r²SCAN+rVV10 predicts that Ta(NMe2)5 adsorbed on bare β-Si3N4(0001) (coverage 0.67 per nm², intact) (remark: the surface is metastable, as it has a lower form; at best metastable, as a reacted form is lower in r2SCAN+rVV10) has a closest bonding distance of adsorbate Ta to surface N of 2.19 Å, a closest bonding distance of adsorbate N to surface Si of 1.85 Å, a largest change in d(Ta–N) from the free to the adsorbed molecule of 0.334 Å, a largest change in d(C–H) from the free to the adsorbed molecule of 0.073 Å and a largest change in d(C–N) from the free to the adsorbed molecule of 0.050 Å.